We ran DFT (LDA) on tetragonal Nb2RhCo (space group P4/mmm) (remark: doubtful) and found that its mean Fermi speed is 3.778 10⁵ m/s.
When the (10-10) surface of Mg3RuRh2Sn3 (space group P-62m) (6.5 Å film) is calculated with r2SCAN+D3(BJ)-ATM, the near-Fermi-level density of states (DOS, window half-width ≈ 0.2 eV) is 0.548 states/eV per atom.